Q: What does PET-MAD-S 1.6 (machine-learned potential) give for HfTiN2 (space group P4/mmm)?
A: The volume is 10.7 Å³/atom.

Task: estimate the SevenNet-l3i5+D3(BJ) (machine-learned potential) result for GaAlO3 (gallium aluminum oxide) (space group R-3).
Answer: volume 9.2 Å³/atom

Task: estimate the r²SCAN result for Sr2ZrTiO6 (space group Amm2).
Answer: volume 13.3 Å³/atom

Task: estimate the PET-MAD-S 1.6 (machine-learned potential) result for Ta2NbCN2 (space group Amm2).
Answer: volume 11.6 Å³/atom